Relaxed structures from a DFT study of K on Ga's site in Ga2O3 (C2/m); on the Ga site with 4 O at a mean 1.84 Å

They can include metastable forms, forms that only their symmetry keeps from distorting, and reference structures, such as a clean host or a free molecule. Many lattices were held, and may come from another functional. Learned potentials proposed many of the starting structures, and made any amorphous part.

A supercell with the defect (67 Ga, 1 K and 102 O atoms, charge +1, net moment 3 μB), relaxed in HSE06:
170
Lattice="-3.3507 -4.5598 -11.2842 -1.3888 -12.1593 5.641 -10.8679 6.0797 -5.6454" pbc="T T T"
Ga -13.491 1.51 -15.265
O -13.046 -4.565 -13.49
O -13.04 -1.526 -13.49
O -13.035 1.516 -13.491
K -10.126 -2.889 -13.109
Ga -10.251 0.212 -12.996
O -8.87 -0.993 -12.705
O -9.074 -4.851 -12.369
Ga -13.418 -6.074 -12.324
Ga -13.392 -3.044 -12.313
Ga -13.407 -0.008 -12.325
O -11.512 0.026 -11.676
O -11.544 -6.109 -11.649
O -5.334 -4.554 -11.633
O -11.709 -3.049 -11.437
O -13.573 -7.608 -10.927
O -7.354 -6.135 -10.878
O -13.641 -4.636 -10.902
O -7.396 -3.03 -10.914
Ga -11.698 -10.589 -10.262
Ga -11.682 -7.569 -10.247
Ga -5.504 -6.119 -10.197
Ga -11.761 -4.517 -10.221
Ga -5.502 -3.054 -10.194
Ga -11.736 -1.569 -10.208
Ga -11.683 1.513 -10.244
O -9.719 -4.578 -10.11
O -9.755 -1.538 -10.053
O -9.768 1.515 -9.956
O -9.763 -7.602 -9.932
O -3.607 -6.092 -9.909
Ga -8.751 -6.1 -9.651
Ga -8.779 -3.04 -9.663
Ga -8.789 -0.013 -9.683
Ga -8.781 -9.127 -9.628
O -12.042 -12.142 -9.129
O -12.047 -9.078 -9.093
O -5.854 -7.631 -9.063
O -11.994 -6.048 -9.081
O -5.869 -4.572 -9.073
O -5.875 -1.525 -9.079
O -11.999 -0.014 -9.093
O -12.02 3.036 -9.09
O -12.052 -3.049 -8.975
O -8.377 -12.151 -7.858
O -8.312 -9.106 -7.86
O -8.324 -6.057 -7.877
O -8.354 -3.05 -7.888
O -8.345 -0.026 -7.904
Ga -5.418 -10.628 -7.302
Ga -11.594 -9.005 -7.319
Ga -5.408 -7.606 -7.291
Ga -11.574 -6.03 -7.299
Ga -5.428 -4.564 -7.297
Ga -5.406 -1.53 -7.32
Ga -11.579 -0.002 -7.311
Ga -11.569 3.033 -7.317
Ga -11.575 -3.03 -7.235
O -4.444 -12.153 -7.019
O -10.584 -10.494 -7.043
O -4.424 -9.121 -6.995
O -10.568 -7.532 -7.025
O -4.442 -6.075 -7.018
O -10.562 -4.538 -7.01
O -4.436 -3.047 -7.012
O -10.585 -1.513 -7.019
O -10.581 1.513 -7.047
O -10.581 4.554 -7.043
Ga -8.68 1.511 -6.778
Ga -8.682 -10.597 -6.666
Ga -8.656 -7.58 -6.718
Ga -8.661 -4.558 -6.698
Ga -2.532 -3.043 -6.688
Ga -8.691 -1.533 -6.737
Ga -8.516 -13.697 -6.612
O -6.788 1.509 -6.094
O -6.713 -13.683 -6
O -6.768 -10.624 -6.025
O -12.918 -9.078 -6.013
O -6.771 -7.585 -6.021
O -12.915 -6.056 -6.004
O -6.778 -4.548 -6.015
O -6.772 -1.543 -6.044
O -8.854 3.067 -5.359
O -8.826 -9.1 -5.297
O -2.755 -7.511 -5.258
O -8.827 -6.071 -5.3
O -2.7 -4.536 -5.276
O -8.823 -3.032 -5.291
O -2.727 -1.491 -5.26
O -8.85 -0.041 -5.347
O -8.753 -12.112 -5.243
Ga -6.941 -0.084 -4.751
Ga -6.92 -12.135 -4.57
Ga -6.935 -9.103 -4.622
Ga -13.085 -7.594 -4.592
Ga -6.948 -6.073 -4.611
Ga -6.948 -3.062 -4.594
O -5 -15.207 -4.257
O -5.038 -9.1 -4.252
O -11.169 -7.588 -4.292
O -5.054 -6.048 -4.253
O -11.164 -4.552 -4.277
O -5.041 -3.028 -4.268
O -11.159 -1.526 -4.268
O -11.128 1.506 -4.284
O -5.04 -12.171 -4.237
O -5.107 0.024 -4.159
Ga -4.023 -13.678 -3.975
Ga -4.075 -10.634 -3.959
Ga -10.186 -9.114 -4.025
Ga -4.066 -7.57 -3.964
Ga -10.172 -6.073 -4.009
Ga -4.036 -4.544 -3.978
Ga -10.163 -3.04 -3.985
Ga -4.063 -1.507 -3.967
Ga -10.148 -0.015 -3.983
Ga -10.136 3.022 -3.984
O -7.672 1.52 -3.85
O -7.289 -7.593 -3.461
O -7.25 -10.611 -3.446
O -7.31 -4.564 -3.442
O -7.266 -1.501 -3.439
O -9.721 -9.116 -2.257
O -3.587 -13.67 -2.195
O -3.619 -10.635 -2.182
O -3.595 -7.595 -2.191
O -9.713 -6.073 -2.235
O -3.564 -4.564 -2.207
O -9.702 -3.034 -2.214
O -3.576 -1.528 -2.199
O -3.671 1.499 -2.169
Ga -6.793 -10.636 -1.691
Ga -6.807 -7.605 -1.709
Ga -6.826 -4.604 -1.676
Ga -6.89 -1.631 -1.654
O -5.828 -6.1 -1.372
O -11.94 -4.564 -1.382
O -5.831 -3.101 -1.391
O -5.849 -12.162 -1.32
O -5.843 -9.114 -1.333
Ga -10.074 -7.589 -1.109
Ga -10.039 -4.554 -1.061
Ga -3.929 -12.159 -1.033
Ga -3.929 -9.11 -1.036
Ga -3.92 -6.077 -1.041
Ga -3.915 -3.061 -1.033
Ga -3.804 -0.043 -0.989
O -8.162 -7.584 -0.424
O -2.038 -6.095 -0.357
O -8.162 -4.567 -0.377
O -2.015 -3.063 -0.361
O -2.058 -9.118 -0.319
O -10.215 -6.078 0.337
O -4.114 -10.636 0.39
O -4.114 -7.611 0.387
O -4.084 -4.574 0.365
Ga -8.339 -9.028 0.87
Ga -2.178 -4.575 1.048
Ga -2.213 -10.635 1.063
Ga -2.21 -7.603 1.071
O -6.495 -9.153 1.414
O -6.443 -6.078 1.367
Ga -5.489 -7.614 1.629
Ga -5.434 -10.64 1.675
O -2.559 -12.151 2.213
O -2.573 -9.123 2.231
O -2.542 -6.084 2.214
Ga -2.055 -12.156 3.971
Ga -2.033 -9.121 3.975

A supercell with the defect (67 Ga, 1 K and 102 O atoms, charge +1, net moment 1 μB), relaxed in HSE06:
170
Lattice="-3.3507 -4.5598 -11.2842 -1.3888 -12.1593 5.641 -10.8679 6.0797 -5.6454" pbc="T T T"
Ga -13.504 1.511 -15.274
O -13.027 -4.581 -13.49
O -13.05 -1.522 -13.508
O -13.017 1.533 -13.507
Ga -10.186 -3.064 -12.958
Ga -10.159 -0.027 -12.965
O -9.184 -4.578 -12.665
O -9.198 -1.551 -12.654
Ga -13.406 -6.09 -12.327
Ga -13.383 -3.047 -12.35
Ga -13.375 0.003 -12.349
O -11.523 -3.05 -11.658
O -11.503 -0.004 -11.663
O -11.488 -6.12 -11.627
O -5.379 -4.566 -11.634
O -7.412 -6.096 -11
O -13.572 -7.618 -10.919
O -13.563 -4.59 -10.925
O -7.454 -3.072 -10.909
O -13.569 -1.524 -10.94
Ga -11.696 -10.666 -10.276
Ga -11.695 -7.609 -10.251
Ga -11.701 -4.546 -10.254
Ga -5.536 -6.099 -10.242
Ga -5.559 -3.039 -10.248
Ga -11.694 -1.517 -10.244
Ga -11.697 1.514 -10.229
O -9.802 -4.531 -9.962
O -3.634 -6.08 -9.918
O -9.79 -1.518 -9.911
O -9.784 1.515 -9.949
Ga -8.775 -9.196 -9.808
Ga -8.782 -6.017 -9.809
O -9.703 -7.607 -9.664
Ga -8.794 -3.025 -9.603
Ga -8.805 -0.002 -9.621
O -12.035 -12.165 -9.094
O -12.012 -9.128 -9.104
O -5.894 -7.599 -9.057
O -12.014 -6.09 -9.094
O -5.949 -4.584 -9.065
O -12.032 -3.04 -9.082
O -5.897 -1.538 -9.074
O -12.033 0.003 -9.082
O -11.981 3.063 -9.084
O -7.946 -9.605 -8.156
O -7.959 -5.605 -8.152
O -8.333 0.033 -7.855
O -8.355 -12.247 -7.831
O -8.36 -2.961 -7.827
Ga -5.45 -13.677 -7.297
Ga -5.421 -10.651 -7.283
Ga -11.728 -9.228 -7.317
Ga -5.353 -7.601 -7.276
Ga -11.735 -5.984 -7.308
Ga -5.43 -4.556 -7.29
Ga -11.56 -3.024 -7.312
Ga -5.458 -1.515 -7.3
Ga -11.579 0.009 -7.306
Ga -11.543 3.048 -7.308
O -10.562 -10.631 -7.078
K -8.601 -7.604 -7.068
O -4.401 -6.049 -7.053
O -10.572 -4.578 -7.068
O -4.437 -12.172 -7.031
O -4.402 -9.152 -7.046
O -4.452 -3.029 -7.03
O -10.594 -1.502 -7.001
O -10.584 1.521 -7.016
O -10.565 4.571 -7.045
O -10.943 -7.604 -6.847
Ga -8.677 -13.74 -6.669
Ga -2.571 -3.048 -6.686
Ga -8.68 -1.456 -6.674
Ga -8.672 1.549 -6.713
Ga -8.65 -10.776 -6.605
Ga -8.665 -4.427 -6.597
O -6.776 -13.711 -5.994
O -6.736 -10.721 -5.993
O -12.973 -9.161 -5.978
O -12.979 -6.034 -5.968
O -6.744 -4.488 -5.997
O -6.781 -1.493 -5.997
O -6.789 1.541 -6.022
O -6.524 -7.606 -5.871
O -8.839 -12.234 -5.259
O -8.773 -9.343 -5.281
O -8.78 -5.859 -5.276
O -2.711 -4.567 -5.289
O -8.85 -2.965 -5.254
O -2.72 -1.514 -5.28
O -8.839 0.019 -5.28
O -8.84 3.047 -5.308
Ga -6.92 -12.172 -4.568
Ga -6.924 -9.112 -4.62
Ga -13.107 -7.593 -4.605
Ga -6.932 -6.1 -4.623
Ga -6.93 -3.031 -4.584
Ga -6.95 0.007 -4.602
Ga -6.954 3.034 -4.612
O -11.084 -7.59 -4.533
O -5.01 -12.189 -4.258
O -11.179 -4.536 -4.294
O -5.024 -3.031 -4.258
O -5.045 0.01 -4.271
O -11.162 1.517 -4.261
O -5.042 -15.225 -4.248
O -5.007 -9.154 -4.232
O -5.02 -6.073 -4.231
O -11.195 -1.492 -4.245
Ga -10.119 -9.156 -4.061
Ga -4.04 -13.708 -3.966
Ga -4.03 -10.666 -3.967
Ga -4.053 -7.611 -4
Ga -10.124 -6.023 -4.048
Ga -4.044 -4.559 -3.997
Ga -10.204 -3.015 -3.969
Ga -4.059 -1.505 -3.995
Ga -10.164 0.003 -3.972
Ga -10.161 3.036 -3.994
O -7.248 -10.653 -3.432
O -7.341 -7.603 -3.438
O -7.248 -4.546 -3.436
O -7.278 -1.517 -3.435
O -7.298 1.518 -3.445
O -9.764 -9.098 -2.265
O -9.749 -6.073 -2.254
O -3.564 -13.685 -2.193
O -3.559 -10.66 -2.193
O -3.572 -7.609 -2.218
O -3.543 -4.558 -2.237
O -9.707 -3.041 -2.207
O -3.555 -1.522 -2.24
O -3.575 1.492 -2.211
Ga -6.825 -10.627 -1.665
Ga -6.824 -7.595 -1.686
Ga -6.811 -4.56 -1.68
Ga -6.826 -1.534 -1.674
O -5.853 -12.159 -1.366
O -5.835 -9.11 -1.37
O -5.826 -6.078 -1.377
O -11.97 -4.551 -1.372
O -5.833 -3.042 -1.298
Ga -3.929 -9.121 -1.055
Ga -10.049 -7.592 -1.094
Ga -3.908 -6.09 -1.095
Ga -10.061 -4.559 -1.066
Ga -3.888 -3.045 -1.111
Ga -3.911 -0.016 -1.079
Ga -3.972 -12.158 -1.034
O -2.038 -9.116 -0.368
O -8.181 -7.598 -0.399
O -8.143 -4.548 -0.362
O -2.014 -3.035 -0.365
O -2.039 -6.077 -0.349
O -10.219 -6.071 0.334
O -4.06 -4.548 0.281
O -4.115 -10.618 0.375
O -4.098 -7.59 0.37
Ga -2.225 -7.605 1.029
Ga -2.191 -4.542 1.041
Ga -2.23 -10.624 1.067
O -6.449 -6.119 1.317
O -6.442 -9.121 1.37
Ga -5.453 -10.631 1.663
Ga -5.435 -7.62 1.676
O -2.508 -12.171 2.212
O -2.561 -9.107 2.212
O -2.609 -6.055 2.227
Ga -2.079 -12.151 3.991
